When TaAu6Al [P4/mmm] is calculated with HSE06, the density of states within about 0.2 eV of the Fermi level is 0.259 states/eV per atom, the elastic constant C11 is 250.3 GPa, the elastic constant C12 is 75.71 GPa, the elastic constant C13 is 140.3 GPa, the elastic constant C33 is 216.0 GPa and the elastic constant C44 is 46.04 GPa.
We ran PBEsol on KCuCl2 [R-3m] (+2% biaxial strain in the (0001) plane, other dimensions held) (remark: without LO-TO splitting) and found that its highest zone-center phonon is 418 cm⁻¹.
We ran r2SCAN on tetragonal Ga4NP2Sb [P-4m2] (remark: without LO-TO splitting) and found that its highest zone-center phonon is 439 cm⁻¹.
We ran MGGAC on orthorhombic Ta4GeSn3 [Cmmm] and found that its density of states within about 0.2 eV of the Fermi level is 0.514 states/eV per atom.
When orthorhombic Ca2MgIn3Zn4 [C222] is calculated with PET-OMAD-S (machine-learned potential), the volume is 21.6 Å³ per atom.
When tetragonal Ag2CdO4 [I41/a] is calculated with HSE06, the calculated smallest direct gap is 2.162 eV.
We ran LDA on hexagonal W4GaGeC2 [P-6m2] (remark: doubtful: it includes the strain energy of another functional's geometry) and found that its formation energy is 0.05 eV per atom.
We ran LDA on cubic TaCoCu4 [F-43m] (with the lattice vectors of TaIrCu4) and found that its density of states within about 0.2 eV of the Fermi level is 0.411 states/eV per atom and its largest spin moment on one atom is 0.000 μB.
We ran MS2 on Au3NbSeTe3 [R3m] and found that its hole mass (harmonic mean over directions) is 0.281 m_e.
When hexagonal HfZr2 [P6/mmm] is calculated with HSE06, the lowest optical phonon at the zone centre (negative if imaginary) is 101.8 cm⁻¹.
When orthorhombic AlScIn2N4 [Cmmm] is calculated with TM, the electron effective mass is 0.16 electron masses.
We ran r²SCAN+D3(BJ) on orthorhombic AgHSe [Aem2] (ε_biax = +2% in the (100) plane) and found that its calculated band gap is 1.46 eV.
When monoclinic Cu2B2STe3 [C2] is calculated with optPBE-vdW, the bulk modulus is 72 GPa.
When rhombohedral Al5N4Sb [R3m] is calculated with r2SCAN, the lowest optical phonon at the zone centre (negative if imaginary) is 33.62 cm⁻¹.
When tetragonal NbZr2Zn3 [P4/mmm] is calculated with PBEsol+DMFT, the largest lasting moment of a d shell in the paramagnet is 0.232 μB, the largest instantaneous moment of a d shell is 1.786 μB and the mass enhancement of the quasiparticles is 1.077.
When orthorhombic Mg3ZnCd [Imm2] (under 2 GPa pressure) is calculated with PBEsol (remark: without LO-TO splitting), the highest zone-center phonon is 294 cm⁻¹.
When trigonal ZrMoSe3Te [P3m1] is calculated with rVV10, the formation energy is -0.67 eV per atom.
When trigonal CsSrBiBr6 [P312] is calculated with PET-OMAD-S (machine-learned potential) (remark: without LO-TO splitting), the highest zone-center phonon is 159 cm⁻¹.
When cubic KBaSb [F-43m] is calculated with HSE06, the calculated band gap is 1.71 eV.
We ran PBEsol on MgLi2SiTe4 [I-42m] and found that its calculated smallest direct gap is 1.501 eV.
We ran OFR2 on Bi4SeS3Te2 [Pm] (remark: doubtful: it includes the strain energy of another functional's geometry) and found that its energy of mixing from Bi2Se2Te and Bi2S2Te in the R-3m structure is 0.420 meV/atom.
When Ti6C [P-31m] (on the lattice of Ti6N) is calculated with r2SCAN, the density of states within about 0.2 eV of the Fermi level is 0.724 states/eV per atom.
When tetragonal Rb2TeBr4I2 [I4/m] is calculated with PET-OMat-S (machine-learned potential), the bulk modulus is 7 GPa.
When orthorhombic Sc3Ir3Rh3Al2Ga [Imm2] is calculated with AM05 (remark: doubtful: it includes the strain energy of another functional's geometry), the energy of mixing from ScIrRhGa and ScIrRhAl in the F-43m structure is -0.804 meV/atom.